- CuInSn2P4 in I-4, no. 82: PET-MAD-S 1.6 (machine-learned potential) min. optical phonon freq. at Γ (imag. as negative) 80.89 cm⁻¹
- AgReS4 in I41/amd: DFT (PBE) min. optical phonon freq. at Γ (imag. as negative) -42.38 cm⁻¹
- ZrTiN2 in P4/mmm, -0.5% uniaxial strain along [001]: DFT (PBE) min. optical phonon freq. at Γ (imag. as negative) 219.5 cm⁻¹
- fluorite-type CoSi2: AM05 min. optical phonon freq. at Γ (imag. as negative) 352.4 cm⁻¹
- IrInAs in F-43m: PET-MAD-S 1.6 (machine-learned potential) min. optical phonon freq. at Γ (imag. as negative) 116.6 cm⁻¹
- Cu2SnGeO6 in R3, no. 146: DFT (PBEsol) min. optical phonon freq. at Γ (imag. as negative) 127.2 cm⁻¹
- Al2Co in I4/mmm, no. 139: DFT (PBE) min. optical phonon freq. at Γ (imag. as negative) 225.3 cm⁻¹
- zinc blende SnGe, (001) plane strained biaxially by -3%: GFN1-xTB (tight binding) min. optical phonon freq. at Γ (imag. as negative) 234.6 cm⁻¹